Calculated properties

La3Mg3Ni2Ag (P-62m), (30-31) surface, no spin; PBEsol; γ$_{surf}$: 1.0 J m-2
AlMgNaTe$_{4}$Zn (I-4), (110) face; r2SCAN; γ$_{surf}$: 0.3 J m-2
BaCH$_{4}$ (Pnma), (100) face; r2SCAN; γ$_{surf}$: 0.1 J m-2
Cd2Nb2O7 (I41md), (112) surface; r2SCAN; γ$_{surf}$: 1.1 J m-2
La6Rh5 (Pnnm), (123) surface; r2SCAN; γ$_{surf}$: 1.0 J m-2
Al$_{5}$Ni$_{29}$P$_{5}$ (P4mm), (001) face, another cut; r2SCAN; γ$_{surf}$: 1.6 J m-2
GeO$_{6}$Sr$_{2}$V (I4/mmm), (301) face; r2SCAN; γ$_{surf}$: 1.0 J m-2
AlBiO$_{6}$PbTi (R3m), (01-12) face; r2SCAN; γ$_{surf}$: 0.8 J m-2